At the r2SCAN+rVV10 level, the (010) surface of TiAlAs (space group Fdd2) (4.4 Å film) shows a density of states within about 0.2 eV of the Fermi level of 0.670 states/eV per atom.
According to DFT-PBEsol, InAl2 (space group P-3m1) has a density of states within about 0.2 eV of the Fermi level of 0.425 states/eV per atom.
According to DFT-PBEsol, the orthorhombic CoNiGeSi(110) surface (space group Pmm2) (d_slab = 6.7 Å) (remark: doubtful: the cell's symmetry or starting geometry may have kept it from a lower structure) has a density of states within about 0.2 eV of the Fermi level of 0.714 states/eV per atom.
At the DFT-r2SCAN level, the rhombohedral ordered W0.8Mo0.2(0001) surface (space group R-3m) (d_slab = 4.5 Å) shows a density of states within about 0.2 eV of the Fermi level of 0.618 states/eV per atom.
According to vdW-DF2, Co2Ni (space group P-3m1) has a density of states within about 0.2 eV of the Fermi level of 0.900 states/eV per atom, a mean Fermi velocity of 3.451 10⁵ m/s, a spin polarisation near the Fermi level of -67.85 % and a largest spin moment on one atom of 1.594 μB.
At the DFT-PBEsol level, the orthorhombic ruthenium vanadium oxide RuVO4(100) surface (space group Cmmm) (d_slab = 6.5 Å) shows a density of states within about 0.2 eV of the Fermi level of 0.471 states/eV per atom.
At the DFT-PBE level, hcp Mg (space group P6_3/mmc) shows a density of states within about 0.2 eV of the Fermi level of 0.377 states/eV per atom and a mean Fermi velocity of 9.952 10⁵ m/s.
According to vdW-DF, rhombohedral HfZrCN (space group R3m) has a density of states within about 0.2 eV of the Fermi level of 0.248 states/eV per atom and a mean Fermi velocity of 8.353 10⁵ m/s.
According to MS2, the (0001) surface of hcp Ru (space group P63/mmc) (17.0 Å film) has a density of states within about 0.2 eV of the Fermi level of 0.936 states/eV per atom.
According to DFT (LDA), the (110) surface of TaNbWC3 (space group I4mm) (8.8 Å film) has a density of states within about 0.2 eV of the Fermi level of 0.477 states/eV per atom.
At the DFT (LDA) level, the (11-20) surface of trigonal BaSi2 (space group P-3m1) (4.1 Å film) (remark: doubtful) shows a density of states within about 0.2 eV of the Fermi level of 0.472 states/eV per atom.
At the DFT-PBEsol level, tetragonal niobium tungsten carbide NbWC2 (space group P4/mmm) shows a density of states within about 0.2 eV of the Fermi level of 0.402 states/eV per atom and a mean Fermi velocity of 8.166 10⁵ m/s.
According to DFT-r2SCAN, the fluorite-type TiH2(111) surface (d_slab = 12.8 Å) has a density of states within about 0.2 eV of the Fermi level of 0.650 states/eV per atom.
At the PW91 level, tetragonal aluminum antimonide AlSb (space group I-4m2) shows a density of states within about 0.2 eV of the Fermi level of 0.398 states/eV per atom and a mean Fermi velocity of 11.36 10⁵ m/s.
At the DFT-PBEsol level, the orthorhombic ordered Zr0.5Ti0.5N(001) surface (space group Pmmn) (d_slab = 12.4 Å) shows a density of states within about 0.2 eV of the Fermi level of 0.491 states/eV per atom.
According to DFT-PBEsol, the (111) surface of TiGa3 (space group Pm-3m) (9.1 Å film) has a density of states within about 0.2 eV of the Fermi level of 0.372 states/eV per atom.
At the rev-vdW-DF2 level, orthorhombic BiCrS2Br2 (space group Pmm2) shows a density of states within about 0.2 eV of the Fermi level of 0.245 states/eV per atom, a spin polarisation near the Fermi level of 99.96 % and a largest spin moment on one atom of 2.977 μB.
At the DFT-PBEsol level, the tetragonal cobalt antimonide Co2Sb(100) surface (space group P4/nmm) (d_slab = 7.4 Å) shows a density of states within about 0.2 eV of the Fermi level of 1.305 states/eV per atom, a spin polarisation near the Fermi level of -46.60 % and a largest spin moment on one atom of 1.560 μB.
According to DFT-PBEsol, the C40 TaSi2(0001) surface (space group P6_422) (d_slab = 8.7 Å) has a density of states within about 0.2 eV of the Fermi level of 0.736 states/eV per atom.
At the DFT-PBEsol level, the orthorhombic rubidium copper bromide RbCuBr3(010) surface (space group Pbcn) (d_slab = 12.2 Å) (remark: not the ground state) shows a density of states within about 0.2 eV of the Fermi level of 0.360 states/eV per atom, a spin polarisation near the Fermi level of -0.74 % and a largest spin moment on one atom of 0.405 μB.
At the DFT-PBEsol level, a slab cut parallel to the (111) plane of NbIr3 intermetallic (approximately 9 Å thick) shows a density of states within about 0.2 eV of the Fermi level of 0.839 states/eV per atom.
According to DFT-PBEsol, the full-Heusler MnNi2Sb(110) surface (d_slab = 6.3 Å) has a density of states within about 0.2 eV of the Fermi level of 0.709 states/eV per atom, a spin polarisation near the Fermi level of -13.84 % and a largest spin moment on one atom of 3.667 μB.
At the PBE+D3(BJ) level, orthorhombic ordered In0.5Al0.5Bi (space group Amm2) shows a density of states within about 0.2 eV of the Fermi level of 0.358 states/eV per atom and a mean Fermi velocity of 9.703 10⁵ m/s.
At the DFT (LDA) level, the (110) surface of Fe2PtNi (space group Pmmm) (6.3 Å film) shows a density of states within about 0.2 eV of the Fermi level of 0.879 states/eV per atom, a spin polarisation near the Fermi level of -67.39 % and a largest spin moment on one atom of 2.841 μB.